Simulation summary

[DFT-PBEsol] CsNa2Au3Br6 [C2/m]: Debye temperature ΘD from the average sound velocity = 62.22 K
[DFT-r2SCAN] AgCdVSO3 [P1]: shear modulus (VRH average) = 9.35 GPa, Young's modulus (Voigt–Reuss–Hill average) = 25.28 GPa, Poisson's ratio (Hill) = 0.352, longitudinal wave speed cL in a polycrystal = 2.969 km s⁻¹, S-wave velocity of the polycrystalline material = 1.420 km s⁻¹
[r2SCAN-L] BaSrF2 [R-3m], +3% biaxial strain in (0001), no Poisson relaxation: density of states within about 0.2 eV of the Fermi energy = 0.257 states/eV per atom, Fermi velocity averaged over the Fermi surface = 2.670 10⁵ m/s, strain energy Es = 10.62 meV/atom, mean in-plane stress σ∥ (positive = tensile) = 2.307 GPa
[SevenNet-l3i5 (machine-learned potential)] CaF2-type platinum dialuminide, +2.4% [111] uniaxial strain, lateral dimensions fixed: strain energy Es = 4.555 meV/atom, stress along the uniaxial loading direction (positive for tension) = 3.392 GPa
[DFT-PBEsol] Au4MnCu [P2/m] (remark: doubtful: the cell and its end members may not have kept one structure): mixing enthalpy with respect to I4/mmm Au2Cu and I4/mmm Au2Mn = 27.81 meV/atom
[PET-OMat-S (machine-learned potential)] TaPdS2 [P-6m2]: softest optical mode frequency at q = 0 (negative if unstable) = 73.19 cm-1
[r2SCAN+SOC] CaLaPtCu [P3m1]: density of states within about 0.2 eV of the Fermi energy = 0.552 states/eV per atom, Fermi velocity averaged over the Fermi surface = 3.590 10⁵ m/s
[DFT-PBEsol] ZrO2 [P42/nmc]: softest optical mode frequency at q = 0 (negative if unstable) = 115.0 cm-1, directionally averaged lattice thermal conductivity κL at 300 K = 5.559 W m-1 K-1, 300 K lattice thermal conductivity (LTC) transverse to the c axis = 6.238 W m-1 K-1, c-axis component of the lattice thermal conductivity tensor at 300 K = 4.203 W m-1 K-1, Tr(κL)/3 at 300 K with zero isotopic mass variance = 5.580 W m-1 K-1; vs experiment: thermal conductivity = 2.5 W/(m K) (tetragonal, ceramic, 293 K, Y2O3-stabilised (Y-TZP)), thermal conductivity = 2.3 W/(m K) (TZP ceramic)